Simulation summary

ZrSnSe2Te2 [P-3m1] | HSE06 | density of states within about 0.2 eV of the Fermi energy 0.119 states/eV per atom
Pt4Cu3Ag2 [Imm2] | vdW-DF (remark: doubtful: it includes the strain energy of another functional's geometry) | formation energy from the elements 0.07 eV atom⁻¹
Mn5Fe [Cm], +0.8% (100) biaxial strain | PET-OMat-S (machine-learned potential) | average volume per atom 10.7 Å³ per atom
Ag2TeBr6 [R-3], R-3 ordering, 67% unlike pairs | r²SCAN+D3(BJ) | unit-cell edge length a 7.019 Å | lattice parameter c 18.46 Å | mass per unit volume 5.205 g cm⁻³ | average nearest-neighbour interatomic distance 2.750 Å
Ru6Al4CuNi [P3m1] | PBEsol | density of states within about 0.4 eV of the Fermi energy 0.713 states/eV per atom
C20H14S2 [P2_1/c] | DD-RSH-CAM | calculated lowest direct bandgap 2.776 eV
Y2Si2O7 [P21/m], -0.5% biaxial strain in the (010) plane | HSE06 | calculated bandgap energy 7.10 eV
Rb2TeO2F4 [I4/m] | PBEsol (remark: doubtful) | hole effective mass (harmonic mean over directions) 5.141 m₀
UPd2Al3 [P6/mmm] | HSE06 (remark: not the ground state) | density of states within about 0.2 eV of the Fermi energy 0.338 states/eV per atom | spin polarization around the Fermi energy -12.44 % | max. atomic spin moment m_s 2.536 μ_B; vs experiment: ordered moment = 0.85 μB (hexagonal, for U)
Sm3MnAs2 [Pnma] | PBE | unit-cell edge length a 11.64 Å | cell parameter along the b axis 4.195 Å | lattice parameter c 11.62 Å
Al2CuInO5 [P3m1] | TASK | net magnetization 0.01 μ_B/atom
NpPt [Cmcm], +3% biaxial strain in the (001) plane, other dimensions held | HSE06 (remark: doubtful: the cell isn't fully relaxed) | density of states within about 0.2 eV of the Fermi energy 0.535 states/eV per atom | spin polarization around the Fermi energy 13.83 % | max. atomic spin moment m_s 3.847 μ_B | ΔE vs. the undeformed cell 23.59 meV atom⁻¹ | average in-plane stress (σ_xx + σ_yy)/2 (tensile > 0) 5.096 GPa